Sr8La3Ru3O21 (P1)
functional: r2SCAN meta-GGA
net moment: 0.0 μB/atom

Ag₃RuO₃F₃ (R3)
functional: r2SCAN meta-GGA
net moment: 0.2 μB/atom